DFT results

## La2OSe2 [P21/c], +0.8% biaxial strain in the (001) plane
DFT-PBEsol results
longest distance from La to its first shell of neighbours: 2.446 Å
strain normal to the (001) plane: -0.651 %

## LaSO [No. 64], +0.75% axial strain in the [100] direction
DFT-PBEsol results
longest distance from La to its first shell of neighbours: 2.402 Å
mean transverse strain: -0.189 %

## Al2LuLaO6 [No. 44], (100)-plane biaxial strain: -1%
DFT-PBEsol results
longest distance from La to its first shell of neighbours: 2.478 Å
strain normal to the (100) plane: 0.593 %

## orthorhombic Ti2La2O7 [No. 36]
DFT-PBE results
longest distance from La to its first shell of neighbours: 2.954 Å

## Ta2ScLaO8 [No. 8], (001)-plane biaxial strain: +2%
DFT-PBEsol results
longest distance from La to its first shell of neighbours: 2.697 Å
strain normal to the (001) plane: -1.044 %

## Y2La4O9 [No. 12], P = 15 GPa
DFT-PBEsol results
longest distance from La to its first shell of neighbours: 2.685 Å
change in volume: -9.495 %

## LaYCuO4 [Aem2], -2.4% biaxial strain in the (010) plane
DFT-PBE results
longest distance from La to its first shell of neighbours: 2.829 Å
strain normal to the (010) plane: 2.382 %

## NdLaCo10 [Pmmm]
DFT-PBE results
longest distance from La to its first shell of neighbours: 3.210 Å